Compound & Symmetry & Functional & Result \\
\hline
KNaPuF$_{6}$ & No. 163 & r2SCAN meta-GGA & magnetisation 0.28 T \\
Cu2CeBa2Se5 & C2/m & r2SCAN+rVV10 & hole mass (along b) 0.77 m_e; hole mass (at 3° from a) 1.4 m_e; hole mass (at 3° from the normal to the ab plane) 10 m_e \\
BiSbSe$_{3}$ & No. 62 & r2SCAN + spin-orbit coupling & valence spin splitting 0.00 meV; valence spin splitting coefficient α 0.00 eV Å; conduction spin splitting 0.00 meV; conduction spin splitting coefficient α 0.00 eV Å \\
CuPdS$_{6}$ & No. 2 & r2SCAN+rVV10 & states at the Fermi level per eV per atom of its element (Cu 3d) 0.31; states at the Fermi level per eV per atom of its element (Pd 4d) 0.17; states at the Fermi level per eV per atom of its element (S 3p) 0.22 \\